Calculated properties

SrNiIn in Pnma, #62 / MACE-MPA-0 (machine-learned potential) / formation energy -0.25 eV per atom
CaAuGa₃ in I4mm, #107 / r2SCAN / formation energy -0.56 eV per atom
Ni₅PbAs in P4/mmm, #123 / PET-OMat-S (machine-learned potential) / formation energy -0.03 eV per atom
La₂NiAl₄Ge₂ in I4/mmm, #139 / PBEsol / formation energy -0.65 eV per atom
Pd₂AlPb in P2₁/c, #14 / HSE06 / formation energy -0.66 eV per atom
LaNi4Ga2Al in R-3m / PBEsol / formation energy -0.50 eV per atom
Heusler Ni₂CuSn / RPA@r2SCAN / formation energy -0.18 eV per atom
lead ferrotantalate in P4/mmm, #123 / TPSS (remark: not the ground state; doubtful: it includes the strain energy of another functional's geometry) / formation energy -1.79 eV per atom
Ag₃AuIn₈ in I4₁22, #98 / BEEF-vdW (remark: doubtful: it includes the strain energy of another functional's geometry) / formation energy -0.02 eV per atom
KZnInCl₆ in P312, #149 / optPBE-vdW / formation energy -1.52 eV per atom
AuCrTe2 in Cm / r2SCAN (remark: not the ground state) / formation energy -0.22 eV per atom
In5PAs4 in Imm2 / LAK (remark: doubtful: it includes the strain energy of another functional's geometry) / formation energy -0.44 eV per atom
Ge₂Te₂Se in Cmc2₁, #36 / SG4 / formation energy -0.11 eV per atom
Li₂Ba₇Pb₂P₁₂O₄₀ in P-1, #2 / MS-PBEl (remark: doubtful: it includes the strain energy of another functional's geometry) / formation energy -2.52 eV per atom
TaRh₄Al₅ in P4/mmm, #123 / HSE06 (remark: doubtful: it includes the strain energy of another functional's geometry) / formation energy -1.15 eV per atom
Hf3Ta3In2 in I4mm / MACE-MPA-0 (machine-learned potential) / formation energy -0.06 eV per atom